Simulation summary

Q: What does RPBE + harmonic transition-state theory on rescaled r²SCAN geometries and vibrations give for hydrogen diffusing interstitially in VSi2 in P6_222, No. 180 (no tunneling, in the slowest direction, within the (001) plane) (remark: not checked against measurements)?
A: The log₁₀ D (D in m²/s) at 100 °C is -12.3, the log₁₀ D (D in m²/s) at 400 °C is -9.6, the log₁₀ D (D in m²/s) at 800 °C is -8.4, the effective activation energy of diffusivity, −kB d(ln D)/d(1/T), at 400 °C is 0.44 eV and the log₁₀[D₀/(m² s⁻¹)] at 400 °C is -6.3.

Q: What does transition-state theory with Eckart tunneling on ωB97M-V//ωB97X-D3(BJ) give for the SiCl3 + CH4 abstraction channel of the gas-phase SiHCl3 + CH3 reaction?
A: The decadic logarithm of the fraction of reactive collisions in the infinite-pressure limit at 100 °C is -6.5, the decadic logarithm of the fraction of reactive collisions in the infinite-pressure limit at 200 °C is -5.9, the decadic logarithm of the fraction of reactive collisions in the infinite-pressure limit at 300 °C is -5.4 and the decadic logarithm of the fraction of reactive collisions in the infinite-pressure limit at 400 °C is -5.1.